According to DFT (r2SCAN), pyrite-type PtP2 (Pa-3) (+1.5% (001) biaxial strain) has a conduction-band effective mass of 0.21 m_0.
According to rev-vdW-DF2, ZnSn3O4 (zinc tin oxide) (P4mm) has a calculated minimum direct energy gap of 1.690 eV.